NbTa2Ti3Ge4 in Amm2
functional: LDA
remark: doubtful: it includes the strain energy of another functional's geometry
energy of mixing ΔE_mix (reference states: Ti3Ta3Ge4 and Ti3Nb3Ge4, both in space group Amm2): -7.320 meV/atom